Simulation summary

At the r2SCAN+D3(BJ)-ATM level, BiSbV2O8 in P2 shows an average high-frequency dielectric constant of 4.495 and a zero-frequency electronic refractive index (directional average) of 2.120.
According to GGA-PBEsol, Ag2TiCrS4 in P2/m (remark: doubtful: a reported test of magnetic order or of stability may not show what is said of it) has a net magnetic moment μ of 0.27 μB per atom.
According to DFT-LDA, Li2SiN2 in I4/mmm (on the lattice of Li2CN2) has a hole effective mass (harmonic mean over directions) of 1.354 m_0.
According to HSE, In2S in Cmcm has a computed E_gap of 0.00 eV.
At the r²SCAN level, Rh3Ag in Cmmm shows a computed E_gap of 0.00 eV.
According to r2SCAN+D3(BJ), In2BiSbS2 in Cm (-2% uniaxial strain along [010]) has a lattice parameter a of 12.27 Å, a b-axis lattice constant of 3.956 Å, a c-axis length of 7.915 Å, a ρ of 5.835 g cm⁻³, an average nearest-neighbor distance of 2.637 Å and a shortest In nearest-neighbour distance of 2.547 Å.
According to HSE, Sr2Rh3Mg in R-3m has a cell volume per atom of 19.9 Å³/atom.
According to SG4, Ca2AgAl7 in P4mm has a ΔE_f of -0.23 eV/atom.
According to HSE12, PbSiO4 in I-4 has a computed smallest valence-to-conduction band gap at the same k-point of 4.591 eV.
According to HSE, Ta3InB in Pm-3m has a ΔE_f of -0.03 eV/atom.
According to PET-OMAD-S (machine-learned potential), Cd5ZnSSe5 in R3 (+1% biaxial strain in the (0001) plane) has a cell volume per atom of 26.8 Å³/atom.
At the AM05 level, Sn3TeSeI2 in Cm (remark: doubtful: it includes the strain energy of another functional's geometry) shows a mixing enthalpy with respect to C2/m Sn3Se2I2 and C2/m Sn3Te2I2 of 2.789 meV per atom.
According to GGA-PBEsol, Sc2CuAgSn2S6 in Cm has an average electron effective mass of 0.41 m_0.
At the GAM level, SrAlPt2Sn in I-4m2 shows a lowest q = 0 optical phonon frequency ν_opt (minus sign if imaginary) of 71.46 cm^-1.
At the PET-MAD-S 1.6 (machine-learned potential) level, W2Ru6Al3Ga in I4mm shows a θ_D^el of 419.3 K.
At the r²SCAN level, LaScSe2 in R3m shows a ρ of 5.806 g cm⁻³, an average nearest-neighbor distance of 2.810 Å, a lattice parameter a of 3.984 Å, a c-axis length of 21.34 Å and an average distance from the La site to its 6 nearest neighbors of 3.072 Å.
According to r²SCAN, Ba2SbAs3Bi2 in P1 has a cell volume per atom of 33.5 Å³/atom.
At the DFT-LDA level, ZrPt2S5Se in P3m1 shows a DOS within ~0.2 eV of E_F of 0.146 states/eV per atom.
According to LDA+SOC, KIrTe2 in P-3m1 has a ΔE_f of -0.53 eV/atom.
According to GGA-PBEsol, LiPtAl2 in Fm-3m has a DOS within ~0.2 eV of E_F of 0.240 states/eV per atom, an average electron speed at the Fermi level of 10.01 10⁵ m/s, an arithmetic mean of the Voigt and Reuss shear moduli of 68.64 GPa, a Hill Young's modulus E_H of 176.0 GPa, a second-order elastic constant C11 of 178.0 GPa and a second-order elastic constant C12 of 112.6 GPa.
At the GGA-PBEsol level, Al7As6Sb in R3m shows an average electron effective mass of 0.32 m_0.
At the r²SCAN level, Rb3TeF in Pm-3m (+3% biaxial strain in the (001) plane, other dimensions held) shows a computed smallest valence-to-conduction band gap at the same k-point of 2.497 eV.
Experiment gives W2C (L'3 type, hexagonal, P63/mmc) a resistivity of 80 μΩ cm. At the GGA-PBEsol level, W2C in Pnnm shows a resistivity ρ at 300 K of 19.3 uOhm cm.
According to TPSS, Mg6Te5S in P31m has an average electron effective mass of 0.21 m_0.